| crystal | space group | system | theory | E_form [eV/atom] |
|---|---|---|---|---|
| triclinic Li6Mg3CrGe2O12 | P1, no. 1 | - | r²SCAN+U | -2.41 |
| monoclinic lutetium magnesium titanium oxide (Lu2MgTiO6) | P21/c, no. 14 | - | DFT-r2SCAN | -3.56 |
| rhombohedral MgMn(CN2)2 | R-3m, no. 166 | - | DFT-r2SCAN | -0.53 |
| cubic calcium iron hydride (CaFeH3) | Pm-3m, no. 221 | - | DFT-r2SCAN | -0.35 |
| orthorhombic calcium ruthenium oxide (CaRuO4) | Pbcn, no. 60 | - | DFT-r2SCAN | -1.82 |
| NaBaHgBi | F-43m | - | r²SCAN+rVV10 | -0.74 |
| RuPdAs6 | Pn-3 | - | DFT-r2SCAN | -0.34 |
| cubic yttrium gold antimonide (Y3Au3Sb4) | I-43d, no. 220 | - | DFT-r2SCAN | -0.93 |
| antiperovskite Sc3InB | - | spin-paired calculation | DFT-r2SCAN | -0.49 |
| tetragonal Be2SeS | P-4m2, no. 115 | - | r²SCAN+rVV10 | -1.07 |
| HfNi2Zn | Fm-3m | - | DFT-r2SCAN | -0.42 |
| orthorhombic ZnGeO3 (zinc metagermanate) | Pnma, no. 62 | - | DFT-r2SCAN | -1.67 |
| orthorhombic Ca6MgPd2 intermetallic | Immm, no. 71 | - | DFT-r2SCAN | -0.38 |
| cubic RuPo2 | Pa-3, no. 205 | - | DFT-r2SCAN | -0.04 |
| hexagonal BaCu intermetallic | P63/mmc, no. 194 | - | DFT-r2SCAN | -0.04 |
| LuBiS3 | Pnma | - | r²SCANh | -1.37 |
| orthorhombic potassium nickel phosphide (K2NiP2) | Cmcm, no. 63 | - | r²SCAN+rVV10 | -0.58 |
| tetragonal Ca2MnO4 (dicalcium manganate) | I41/acd, no. 142 | - | r²SCAN+U | -2.78 |
| monoclinic Ir2Si3Te | P21, no. 4 | - | HSEsol | -0.51 |
| tetragonal LiAgBeSiTe4 | I-4, no. 82 | - | r²SCAN+rVV10 | -0.33 |
| tetragonal Ca4LaIr intermetallic | I4/m, no. 87 | - | DFT-r2SCAN | -0.29 |
| Mn2TiO6 | P42/mnm | - | r²SCAN+U | -2.31 |
| orthorhombic platinum tin oxide (Pt2SnO6) | Pnnm, no. 58 | - | DFT-r2SCAN | -1.01 |
| orthorhombic zinc hafnium oxide (Zn4Hf3O10) | Pmn21, no. 31 | - | DFT-r2SCAN | -2.74 |